compound & space group & case & theory & result \\
\hline
BaVF6 & C2/m & - & HSE06 & highest V on-site moment magnitude within atom-centered spheres 0.78 Bohr magnetons \\
Y2FeCuC & #123 & - & r²SCAN & magnitude of the Cu quadrupole coupling constant 0.847 MHz; highest NQR transition frequency for Cu 0.424 MHz; main component Vzz of the EFG tensor at C -2.19 ×10²¹ V/m²; carbon electric field gradient (EFG) asymmetry parameter 0.00 \\
MgZrCo2 & P4/mmm & - & r²SCAN & magnitude of the Zr quadrupole coupling constant 20.4 MHz; highest NQR transition frequency for Zr 6.13 MHz; main component Vzz of the EFG tensor at Co -1.21 ×10²¹ V/m²; cobalt electric field gradient (EFG) asymmetry parameter 0.00; magnitude of the Co quadrupole coupling constant 12.3 MHz; highest NQR transition frequency for Co 2.63 MHz \\
SrY2Te4 & Cmcm & - & HSE06 & calculated bandgap energy 1.1 eV \\
MgGa2Te4 & I422 & - & HSE06 & calculated Eg (direct) 0.22 eV; calculated energy gap including spin-orbit interaction 0.00 eV \\
MgIn2Se4 & I-42m & - & r²SCAN+rVV10 shifted to the HSE06 gap & long-wavelength refractive index 2.47; high-frequency relative permittivity 6.09; 589 nm refractive index 2.75; long-wavelength birefringence 0.030; Δn at 589 nm 0.012; E_onset (direct absorption, α = 1/μm) 2.04 eV \\
ScCu5Au6 & #65 & - & r²SCAN & mean imaginary dielectric constant ε₂ due to interband transitions at wavelengths of 800 to 2500 nm 37 \\
MgNi2Sn & #225 & - & r²SCAN & Ni 3d PDOS at EF (states/eV/Ni atom) 0.59; Sn 5s PDOS at EF (states/eV/Sn atom) 0.055; Sn 5p PDOS at EF (states/eV/Sn atom) 0.43 \\
C10H8AgClN2 & #15 & - & r²SCAN+rVV10 & band gap pressure coefficient -127 meV/GPa; calculated band-gap deformation potential dE_g/d ln V 2.26 eV; calculated hydrostatic deformation potential of the lowest direct gap (dE/d ln V) 2.27 eV; B 17.8 GPa \\
RbHfF5 & #64 & - & HSE06 & calculated bandgap energy 9.1 eV \\
La4Mg3Sn & #166 & - & r²SCAN & 5p orbital population per Sn atom (occupied states) 3.0; centre of gravity of the occupied Sn 5p states with respect to the Fermi energy -1.86 eV \\
LaCeBr5 & #11 & - & r²SCAN+U & electron effective mass me* along the b direction 20 m0 \\
SrAu3Sc4O12 & #204 & - & r²SCAN & real part of the dielectric function at 633 nm 5.4; ε2 at 633 nm 0.49 \\
Ag12In3Sn & #123 & - & r²SCAN & plasma energy ħω_p 7.46 eV; RMS Fermi velocity 11.8 ×10⁵ m/s; ρλ 10.8 ×10⁻¹⁶ Ω m²; ωp,min 7.24 eV; max. plasma freq. 7.57 eV; ρλ along the most favorable axis 10.3 ×10⁻¹⁶ Ω m² \\
InCr2Se4 & #227 & - & r²SCAN & bulk elastic modulus 68 GPa \\
Ir2Si3 & #194 & - & r²SCAN & imaginary part of the interband dielectric function at 0.5 eV 32; imaginary part of the interband dielectric function at 0.75 eV 37; imaginary part of the interband dielectric function at 1 eV 19; imaginary part of the interband dielectric function at 1.25 eV 17; imaginary part of the interband dielectric function at 1.5 eV 15; imaginary part of the interband dielectric function at 2 eV 11 \\
Sc4SiN3 & P63/mmc & - & r²SCAN & heat of formation -1.8 eV atom⁻¹ \\
Y5Pd2Te & #140 & - & r²SCAN & average volume of yttrium atoms by Bader partitioning 19.2 Å³; average volume of palladium atoms by Bader partitioning 33.5 Å³; average volume of tellurium atoms by Bader partitioning 41.3 Å³ \\
Rb3K4O2I3 & Immm & - & r²SCAN+rVV10 & electron DOS mass mde 0.36 m0; effective density of states in the conduction band at 300 K 5.3e+18 cm⁻³; energy difference between the first and second conduction bands 0.57 eV; mh 1.5 m0; density of states effective mass of holes 3.5 m0; effective density of states at the valence band edge at 300 K 1.6e+20 cm⁻³ \\
mercury(I) tungstate & #15 & - & r²SCAN & rigidity modulus 19.3 GPa; tensile modulus 52.7 GPa; Poisson coefficient 0.36; volumetric mass density 9.39 g/cc; B 50.5 GPa; elastic anisotropy index Aᵁ 5.1 \\
Ra3Mg2As4 & #12 & - & r²SCAN+rVV10 & main component Vzz of the EFG tensor at Mg 0.79 ×10²¹ V/m²; magnesium electric field gradient (EFG) asymmetry parameter 0.82; magnitude of the Mg quadrupole coupling constant 3.80 MHz; highest NQR transition frequency for Mg 1.04 MHz \\
Fe2Ni9Sb & #123 & 121Sb Mössbauer spectrum & r²SCAN & Sb Mössbauer isomer shift with respect to InSb 2.95 mm/s; Sb quadrupole interaction eQV_zz -2.89 mm/s; main component Vzz of the EFG tensor at Sb 6.60 ×10²¹ V/m²; antimony electric field gradient (EFG) asymmetry parameter 0.00 \\
La4PdAl12 & Im-3m & - & r²SCAN & unscreened Drude plasma energy 2.99 eV; ħω of the lowest plasmon 14.01 eV; plasmonic quality factor −ε1/ε2 at 633 nm 0.06; opaque-surface solar absorptance α_sol 37 %; visible light transmission (VLT) through a 10 nm film 15 %; mean imaginary dielectric constant ε₂ due to interband transitions at wavelengths of 800 to 2500 nm 44 \\
Ra2AcSbO6 & #148 & - & r²SCAN & main component Vzz of the EFG tensor at Ra 3.89 ×10²¹ V/m²; radium electric field gradient (EFG) asymmetry parameter 0.00; main component Vzz of the EFG tensor at Ac 5.45 ×10²¹ V/m²; actinium electric field gradient (EFG) asymmetry parameter 0.00; main component Vzz of the EFG tensor at Sb 0.046 ×10²¹ V/m²; antimony electric field gradient (EFG) asymmetry parameter 0.00 \\
Rb2GdYO4 & #164 & - & r²SCAN & shortest Y–O bond length 2.32 Å; shortest Gd–O bond length 2.34 Å; shortest Rb–O bond length 2.92 Å \\
MoNi2Pt6 & #12 & - & r²SCAN & resistivity × MFP, worst axis 15.2 ×10⁻¹⁶ Ω m² \\
Ti5Rh4Cu & P4/mmm & - & r²SCAN & average volume of titanium atoms by Bader partitioning 9.8 Å³; average volume of rhodium atoms by Bader partitioning 20.1 Å³; average volume of copper atoms by Bader partitioning 17.1 Å³ \\
MgCoRuP2 & #119 & - & r²SCAN & Co 3d PDOS at EF (states/eV/Co atom) 0.50; Ru 4d PDOS at EF (states/eV/Ru atom) 0.39; P 3p PDOS at EF (states/eV/P atom) 0.17 \\
Fe6CN2 & #12 & - & r²SCAN & rigidity modulus 90.7 GPa; tensile modulus 229 GPa; Poisson coefficient 0.26; volumetric mass density 6.93 g/cc; B 161 GPa; elastic anisotropy index Aᵁ 0.03 \\
Cr3Sb(PO4)6 & #1 & - & r²SCAN+U & saturation magnetic polarisation Js 0.14 T \\
Pd3Cu2Ag & #123 & - & r²SCAN & imaginary part of the interband dielectric function at 3 eV 10; imaginary part of the interband dielectric function at 5 eV 5.2 \\
Ba4Pd3Cu & #25 & - & r²SCAN & density of states at the Fermi energy 0.44 per eV per atom \\